Formula & Symmetry & System & Theory & Result \\
\hline
Ca2PdAu & - & (110)-oriented slab, around 10 angstroms thick, outermost calcium swapped out for barium & MS-B86bl & density of states within about 0.2 eV of the Fermi level 0.586 states/eV per atom \\
TaWCN & No. 187 & neutral point defect Va_N, calculated in a cell of 32 atoms & HSE06 & density of states within about 0.4 eV of the Fermi level 0.230 states/eV per atom \\